Calculated properties

Ag3Ge2 (Pmma) by r2SCAN -> magnetic moment 0.00 μB per atom
TiVO₄(NO₃) (Pmmn) by r2SCAN+rVV10 -> magnetic moment 0.00 μB per atom
AgTiNbO₅ (P-1) by r2SCAN+rVV10 -> theoretical band gap 2.25 eV
SnNb₂O₇ (Cm) by r2SCAN+rVV10 -> density 4.97 g/cm³, energy above competing phases 79 meV/atom, cohesive energy 6.25 eV/atom
MnCoGa (Pnma) by r2SCAN -> formation energy -0.22 eV per atom
GeBO₂ (C2) by r2SCAN -> formation energy -1.81 eV per atom
GaHfF₇ (Cmmm) by r2SCAN+rVV10 -> formation energy -3.45 eV per atom
half-Heusler MgNiSb (F-43m), (111) surface, no spin by r2SCAN -> surface energy 1.09 J/m²